Computed values

Crystal & Functional & Result \\
\hline
OsAl$_2$(001)/t-HfO$_2$(001) heterojunction & r2SCAN+rVV10 with HSE06 band edges & VBO (OsAl$_2$ − HfO$_2$) 4.39 eV; CBO (OsAl$_2$ − HfO$_2$) -0.884 eV \\
AgBr(100)/MoSe$_2$(0001) heterojunction & r2SCAN+rVV10 with HSE06 band edges & VBO (AgBr − MoSe$_2$) -0.305 eV; CBO (AgBr − MoSe$_2$) 0.238 eV \\
Fddd RuAl2(111) on F-43m CdTe(110) & r2SCAN+rVV10 with HSE06 band edges & VBO (RuAl$_2$ − CdTe) 1.41 eV; CBO (RuAl$_2$ − CdTe) 0.713 eV \\
SiSe$_2$(010)/InAs(110) heterojunction, lattice match 3 & r2SCAN+rVV10 with HSE06 band edges & VBO (SiSe$_2$ − InAs) -1.50 eV; CBO (SiSe$_2$ − InAs) 0.865 eV \\
P63mc CdSe(11-20) on R-3m MgCN2(11-20) & r2SCAN+rVV10 with HSE06 band edges & VBO (CdSe − MgCN$_2$) 0.547 eV; CBO (CdSe − MgCN$_2$) -3.02 eV \\
LaTaO$_4$(001)/hexagonal Si$_3$N$_4$(10$\bar{1}$0) heterojunction, lattice match 2 & r2SCAN+rVV10 with HSE06 band edges & VBO (LaTaO$_4$ − Si$_3$N$_4$) -3.01 eV; CBO (LaTaO$_4$ − Si$_3$N$_4$) -3.81 eV \\
Fm-3m NaCl(100) on Pm-3m CsPbCl3(100) & r2SCAN+rVV10 with HSE06 band edges & VBO (NaCl − CsPbCl$_3$) -2.74 eV; CBO (NaCl − CsPbCl$_3$) 2.39 eV \\
F-43m AlSb(110) on I4/mmm Bi2O2Te(103) & r2SCAN+rVV10 with HSE06 band edges & VBO (AlSb − Bi$_2$O$_2$Te) 0.199 eV; CBO (AlSb − Bi$_2$O$_2$Te) 1.55 eV \\